MnCN2 (manganese carbodiimide) [R-3m, no. 166]; r2SCAN+rVV10; magnetization M 0.00 μB per atom
BaVS3 [F222]; r²SCAN; magnetization M 0.00 μB per atom
Li2O4TiV [P4_122, no. 91], no spin; r2SCAN+U; formation enthalpy -2.52 eV/atom
IrMgSn3 [P3_121, no. 152]; PBE; magnetization M 0.00 μB per atom
Co3Mg2O6 [C2/m, no. 12]; r²SCAN; formation enthalpy -1.78 eV/atom
Sc2Fe3Os [P63/mmc]; r²SCAN; cell volume per atom 15.1 Å3/atom
AuCl3Rb [I4/mmm, no. 139]; PBE; cell volume per atom 31.3 Å3/atom
LiCoO2 (lithium cobalt oxide) [P-1, no. 2]; r²SCAN; magnetization M 0.20 μB per atom
AuRbS3 [C2/m, no. 12]; r2SCAN+rVV10; density ρ 4.39 g/cm^3; energy relative to competing phases 44 meV atom⁻¹; cohesive energy of the solid 3.29 eV/atom
Cs3NaRuH6 [R-3m]; r²SCAN; density ρ 3.43 g/cm^3; energy relative to competing phases 63 meV atom⁻¹; cohesive energy of the solid 2.36 eV/atom; DOS(EF) 0.07 per eV per atom
FeIrMn4 [P4/nmm, no. 129]; r²SCAN; maximum atomic magnetic moment μ_max 3.86 μ_B; net magnetization 0.85 T; absolute spin polarisation at the Fermi level 49 %; energy by which FM order is favored over the best competing order -215 meV per magnetic atom
CoO3Zn2 [Cmc2_1, no. 36]; HSE06; calculated min. direct gap 2.20 eV
MnO2Sr [P6_3mc, no. 186]; r2SCAN, by a search for non-collinear orders; net magnetic moment (non-collinear calculation) 0.00 μB per formula unit
Li3Ni4O8 [C2]; r2SCAN+U; cell volume per atom 9.0 Å3/atom
AlB2O6Sc [P312, no. 149]; r²SCAN; formation enthalpy -3.04 eV/atom
Ac3Au3Sb4 [I-43d, no. 220]; r²SCAN; formation enthalpy -1.07 eV/atom